At the LAK on r2SCAN geometries level, an O atom (bonded to 2 In and 1 Zn; 2.50 Å from the defect) at interstitial H (charge +1; as a hydroxyl; nearest metals Zn at 2.5 Å, Ga at 2.5 Å, In at 2.6 Å, In at 3.4 Å and In at 3.4 Å) in amorphous InGaZnO4 (remark: such values missed their lab check; a learned potential made the glass) shows a ¹⁷O quadrupole coupling constant (C_Q) of 3.43 MHz.

According to LAK on r2SCAN geometries, an O atom (bonded to 2 In, 1 Ga and 1 Zn at 1.90 to 2.40 Å) in a-InGaZnO (In:Ga:Zn = 2:1:1) (pristine structure from quench run 7) (remark: such values missed their lab check; a learned potential made the glass) has a ¹⁷O quadrupole coupling constant (C_Q) of 2.74 MHz.